DFT results

chlorine interstitial in an amorphous Al2O3 capacitor stack with Mo(110) electrodes, 2.6 Å from the outermost atomic plane of the electrode at interface 1, 8.9×10¹³ cm⁻² by DFT (PBEsol) (remark: one site in one model; not checked against measurements) → formation energy at the electrode's Fermi level (against Cl2 molecules) -1.85 eV